Calculated properties

r2SCAN+rVV10 gives anti-ThCr2Si2-type La₂BiO₂ a magnetic moment of 0.00 μB per atom.
r2SCAN gives tetragonal Mo₃Si₄ (I4/mmm, no. 139) a phonon-limited resistivity at 300 K along the best direction in r2SCAN, with any correction for spin-orbit coupling of 36.44 μΩ cm.
derived from Eliashberg theory (on r2SCAN's linear response, with PBEsol's spin-orbit correction) predicts that rhombohedral Sc₂AsTe (R-3m, no. 166) has a thermodynamic critical field at 0 K of 0 mT.
r2SCAN+rVV10 gives monoclinic Cs₂SiSe₃ (C2/m, no. 12) a density of 4.05 g/cm³, an energy above competing phases of -33 meV/atom and a cohesive energy of 3.60 eV/atom.
PET-OMat, by classical dynamics at 300 K predicts that rhombohedral MnCo₃Si₄ (R3, no. 146) (temperature: 1600) has a linear thermal expansion at 300 K in dynamics under a universal potential of 11.4 10⁻⁶/K.
r2SCAN gives LuPdAl (P-62m) a magnetic moment of 0.00 μB per atom.
r2SCAN predicts that tetragonal TaMo₄ (I4/m, no. 87) has a volume of 16.0 Å³ per atom.
r2SCAN gives Mn2Co3Si (Cmmm) a magnetic moment of 1.52 μB per atom.